r²SCAN predicts that potassium formate (KHCO2) in Imm2 (remark: without LO-TO splitting) has a highest-frequency Γ mode without LO–TO splitting of 2847 cm⁻¹.
r²SCAN gives Cs2K7O3I3 in P4/mmm a high-frequency relative permittivity of 3.03, a lowest zone-center optical phonon frequency of 24 cm⁻¹, a maximum zone-center phonon frequency with LO-TO splitting of 310 cm⁻¹ and a frequency ω for in-phase motion of potassium and its periodic copies of 107 cm⁻¹.